stillwellite-type PbBPO5, at 3 gigapascals
functional: MS-B86bl
calculated VBM–CBM gap: 4.80 eV